Simulation summary

PBEsol predicts that a neutral Si antisite on the Ge site (Si_Ge) in Si4C3Ge (P-4m2) (32-atom cell, from the pure elements) has an energy of formation of -0.22 eV.
LDA predicts that a neutral Ge-on-Te antisite (next to 3 Ge and 3 Sb) in a sheet of GeSb2SeTe3 (28-atom cell, from the pure elements) (remark: doubtful: it includes the strain energy of another functional's geometry) has an energy of formation of 1.31 eV.